Simulation summary

We ran r2SCAN+U+rVV10 on double perovskite CrCa2SbO6 and found that its cell volume per atom is 11.4 Å^3/atom.